Calculated properties

niobium cluster (n = 6) on a monolayer MoS2 support, lowest-energy non-flat-lying structure | r2SCAN+rVV10 | shortest Nb-Nb bond length in the cluster 2.29 angstrom | closest contact with a surface S atom 2.30 angstrom | Bader charge transfer from the cluster to the support (positive when the cluster loses electrons) 3.08 e | ms of the cluster (Hirshfeld, net) 1.6 μB | adhesion energy from a single-point free-cluster reference at the supported geometry (positive if bound) 8.74 eV